First-principles data

Calculations on NiRh₃ (space group #139) with DFT-r2SCAN yield a magnetic moment of 0.44 μB per atom.
Calculations on the La₂SnTe(22-1) surface (space group #15) with r²SCAN+rVV10 yield a surface energy σ of 0.89 J m-2.
Calculations on Ti₄In₂C (space group #141) with r²SCAN+DMFT at 600 K with a fixed double counting, paramagnetic yield a DMFT bandgap E_g in the PM phase of 0.0 eV, a DFT+DMFT mass enhancement factor of 1.31, a DMFT Sommerfeld coefficient per mole of formula units of 23.2 mJ/(mol K²), a largest equal-time local moment along one axis in DMFT of 1.61 Bohr magnetons and a largest dynamically screened local magnetic moment along a single axis in the paramagnetic phase (DMFT) of 0.27 Bohr magnetons.
With r²SCAN+rVV10, we obtain for HfBi (space group #63) a formation energy per atom of -0.29 eV/atom.
With the RPA on the bulk modulus (on r²SCAN's orbitals), we obtain for Cd₂SnSiP₄ (space group #82) a RPA bulk modulus of 77.4 GPa.
With DFT-r2SCAN, we obtain for the Sc₂CuSi₂(310) surface (space group #127) an E_vac − E_F of 3.81 eV.
Calculations on BaRh12B6 (space group R-3m) with PBEsol+DMFT at 600 K with a fixed double counting yield a magnetic-ion share of the DMFT DOS at the gap edge where that share is smaller (0 if gapless or if a wide band sets the gap) of 0.00 %.
Calculations on Ba3ErMn2O9 (space group P63/mmc) with DFT-r2SCAN yield a formation energy per atom of -2.82 eV/atom.